Formula; Space group; Case; Method; Remark; Result
Ga4Al2P3As3; Pm; neutral Ga-on-Al antisite (site 2 of 2), 24-atom cell; PBE0@PBE; -; "theoretical max. energy gap near E_F 2.612 eV; theoretical energy separation between the highest filled and lowest empty states 2.612 eV"
cubic RhNi3; Pm-3m, #221; (111) facet, 6.2 Å thick layer; r2SCAN+rVV10; -; "near-Fermi-level density of states (DOS, window half-width ≈ 0.2 eV) 0.895 states/eV per atom; spin polarisation in the vicinity of the Fermi level -60.69 %; maximum local spin moment 1.059 μ_B"
tetragonal PtIn2; I4/mcm, #140; (101) facet, 10.6 Å thick layer; r2SCAN; -; surface energy 0.80 J m⁻²
monoclinic Ti8AlSb2; C2/m, #12; (001) facet, 12.7 Å thick layer; HSE06; -; theoretical energy band gap 0.00 eV
monoclinic PtGaS; P21, #4; -; rev-vdW-DF2; doubtful: it includes the strain energy of another functional's geometry; formation energy per atom -0.56 eV atom⁻¹
tetragonal ordered PbSnS1.5Se0.5; P4mm, #99; (110) facet, 14.7 Å thick layer; HSE06; -; EA 3.33 eV
tetragonal VNi2Si3; P-4m2, #115; -; r2SCAN; -; "a 3.784 Å; c-axis lattice parameter 5.533 Å; density 5.293 g/cc; mean nearest-neighbour distance 2.337 Å; average distance from Ni to its 8 nearest neighbors 2.344 Å"
monoclinic Hf2Ta3Si4; P21/c, #14; -; PBEsol; -; "near-Fermi-level density of states (DOS, window half-width ≈ 0.4 eV) 0.341 states/eV per atom; modulus of rigidity (Hill average) 120.2 GPa; Young's modulus E in the Hill approximation 299.2 GPa; polycrystalline Poisson's ratio ν (Hill average) 0.244; longitudinal sound speed in the polycrystalline material 5.524 km/s; transverse acoustic velocity v_T in polycrystalline form 3.213 km/s"
BaYIn2; P4/mmm; (110) surface, 13.8 Å film; PBEsol; -; work function Φ 3.14 eV
hexagonal CaAg3Ga2; P6/mmm, #191; -; HSE06; -; near-Fermi-level density of states (DOS, window half-width ≈ 0.4 eV) 0.326 states/eV per atom
BaAu5; P6/mmm; (10-10) surface, 4.0 Å film; HSE06; -; work function Φ 4.63 eV
tetragonal Li2MgTiO4; I-4m2, #119; (100) facet, 8.1 Å thick layer; r2SCAN; -; EA 2.47 eV
monoclinic Mg2Pb3S5; C2/m, #12; Bi substituting for Mg, 1-in-6 replacement; PET-OMat-S (machine-learned potential); -; substitution energy E_sub 2.32 eV
monoclinic Fe3Al4; C2/m, #12; neutral Fe vacancy (next to 8 Al and 4 Fe), 42-site supercell; PBEsol; -; "near-Fermi-level density of states (DOS, window half-width ≈ 0.4 eV) 0.611 states/eV per atom; spin polarisation in the vicinity of the Fermi level -30.71 %; total magnetization of the cell 26.6 μ_B; maximum local spin moment 1.846 μ_B"
CaAuAs; P63mc; (11-20) surface, 4.4 Å film; r2SCAN; -; valence band maximum below the vacuum level 4.22 eV
monoclinic W4Ni3; Cm, #8; -; r2SCAN+rVV10; -; near-Fermi-level density of states (DOS, window half-width ≈ 0.2 eV) 0.861 states/eV per atom